Calculated properties

| compound | symmetry | system | method | result | observed |
|---|---|---|---|---|---|
| NaLi2P | Fm-3m | - | DFT-PBEsol | formation energy per atom -0.6 eV/atom | - |
| cubic NbC | - | at 2.5 GPa | DFT-PBEsol | e-ph coupling constant 0.783; conduction-electron mean free path at 300 K 4.266 nm | NbC (NaCl type, Fm-3m) at ambient pressure: electron–phonon coupling constant 0.7 (by McMillan's formula, derived from measured Tc and Debye temperature) |
| CaC2-type LuC2 | I4/mmm | - | DFT-PBE | average DOS within approximately ±0.2 eV of the Fermi level 0.228 states/eV per atom; average v_F 10.29 10⁵ m/s | - |
| Nb3Ag | Pm-3m | - | DFT-PBEsol | average DOS within approximately ±0.2 eV of the Fermi level 1.267 states/eV per atom; average v_F 3.836 10⁵ m/s; orientationally averaged unscreened plasma frequency 6.345 eV; mean ρ_0 × λ over crystal directions 5.871 10⁻¹⁶ Ω m² | - |